DFT results

near-interface C vacancy, SiO₂ on the polar faces of 4H SiC, model no. 3, 4H-SiC(0001̄) C face against SiO₂, interface 2, 0.7 Å into the 4H-SiC, 4 Si nearest neighbours by HSE06 hybrid DFT (remark: one site in one model; a metastable level; the defect moves or rebonds away from this site; not converged with the cell's size; this method missed its lab check; includes rebonding) => Franck–Condon level for +2 → +1 above the valence band top of 4H-SiC 3.17 eV, Franck-Condon relaxation energy in charge state +1 after the vertical transition from +2 0.34 eV, Franck–Condon level for +1 → +2 above the valence band top of 4H-SiC 1.25 eV, Franck-Condon relaxation energy in charge state +2 after the vertical transition from +1 1.59 eV, total mass-weighted displacement, +2/+1 14.0 amu^½ Å